LaCrTeO6 (space group P-31c), +0.75% uniaxial strain along [11-20]; PBEsol; largest spin moment on one atom: 2.688 μB; energy relative to the unstrained cell: 0.330 meV/atom; uniaxial stress, positive in tension: 1.148 GPa
cubic Eu6Os8Zn15 (space group Fm-3m, cubic); PBE+U; largest spin moment on one atom: 6.710 μB